At the vdW-DF3-opt2 level, rocksalt HgS (space group Fm-3m, No. 225) (remark: doubtful: it includes the strain energy of another functional's geometry) shows an energy relative to the R3m structure of 81.65 meV/atom. At the SevenNet-l3i5 (machine-learned potential) level, CaInI3 (space group P2_1/m, No. 11) (remark: doubtful: it includes the strain energy of another functional's geometry) shows an energy relative to the R3m structure of -28.35 meV/atom. According to TPSS, rocksalt SiC (space group Fm-3m, No. 225) (remark: doubtful: it includes the strain energy of another functional's geometry) has an energy relative to the R3m structure of 703.4 meV/atom.